DFT results

C10H10Cl4MnN2 in C2/c, (20-1) surface, ending in H over CH by r2SCAN+rVV10 => site-projected magnetic moment of the outermost Mn atoms 4.36 μ_B